We ran DFT-PBEsol on a perfect crystal of bcc Mo (pulled normal to (111) at 0 K with the lateral lattice held and no shear, in its smallest cell, which allows no slip, tension positive) and found that its normal stress σ at a strain of 32.25% is 45.9 GPa, its normal stress σ at a strain of 33% is 45.8 GPa, its normal stress σ at a strain of 36% is 45.5 GPa and its normal stress σ at a strain of 39% is 45.5 GPa.

We ran DFT-PBEsol on the Σ3 (111)[1-10] symmetric tilt grain boundary in bcc W (pulled along its normal at 0 K with the lateral lattice held, 30-site bicrystal 4.5 Å across at its narrowest with boundaries 14 Å apart, 520 eV cutoff, strain counted from the clean bicrystal's length, tension positive) (remark: not fully relaxed) and found that its normal stress σ at a strain of 24% is 30.3 GPa.

We ran DFT (r2SCAN) on the Bi_Cu substitutional defect at the Σ5(310)[001] STGB in fcc Cu (one Bi atom per 0.20 nm² of boundary, pulled along its normal at 0 K with the lateral lattice held, 40-site bicrystal 3.6 Å across at its narrowest with boundaries 12 Å apart, strain counted from the clean bicrystal's length, tension positive) (remark: not fully relaxed) and found that its normal stress σ at a strain of 21% is 7.6 GPa.